DFT results

| Crystal | Symmetry | System | Method | Seebeck coefficient (1e+18 cm⁻³ doping, 900 K) [uV/K] | Seebeck coefficient (1e+19 cm⁻³ doping, 900 K) [uV/K] |
|---|---|---|---|---|---|
| CuAuIn2Se4 | I-42m | electrons | HSE06 + spin-orbit coupling | -101 | -116 |